Computed values

Formula; Symmetry; Case; Functional; Remark; Result
Fe3ZnC; Pm-3m; -; GGA-PBEsol; -; "polycrystalline transverse sound velocity 3.881 km/s; Debye temperature ΘD from the average sound velocity 589.6 K"
PbSiO3 (lead metasilicate); Pm-3m, #221; under biaxial strain of -1.6% in the (111) plane; PET-OMat-S (machine-learned potential); -; "total energy per atom referenced to zero strain 9.151 meV/atom; average in-plane normal stress (+ tensile, − compressive) -8.913 GPa"
InAgCoCe2; Pmc2_1, #26; +2% (100) biaxial strain, out-of-plane dimension fixed; GGA-PBE; doubtful; spin polarisation near the Fermi level 31.77 %
Zr3TiSi4; Pm; -1% uniaxial strain along [010]; LDA; -; computed bandgap energy 0.00 eV
CdPbSSe; P6_3mc, #186; uniaxial strain ε = -1.5% along [0001]; GGA-PBE; -; atomic volume 29.4 Å³/atom
Ni5Fe; P-3m1, #164; 2 GPa; PET-OMat-S (machine-learned potential); -; atomic volume 10.8 Å³/atom
TiAlSnLaO6; F-43m, #216; -; TPSS; -; computed Eg^dir 2.114 eV
Y2Pd2SiTe; R3m; -; PET-OMat-S (machine-learned potential); -; atomic volume 22.9 Å³/atom
willemite-II silicon nitride; -; -; PBE+D3; doubtful; directionally averaged hole effective mass (harmonic mean) 1.356 m0
TiSiO4 (titanium orthosilicate); Pmc2_1, #26; -; WC; -; computed Eg^dir 3.616 eV
MnVO4; Cmmm; -; GGA-PBEsol; -; "lattice constant a 6.290 angstrom; cell parameter along the b axis 6.356 angstrom; c-axis length 2.807 angstrom; theoretical density 5.027 g/cc; mean nearest-neighbour distance 1.884 angstrom"
ordered Ba0.5Sr0.5NbO3; Fm-3m, #225; -; GGA-PBE; doubtful: it includes the strain energy of another functional's geometry; ΔEf -2.81 eV atom⁻¹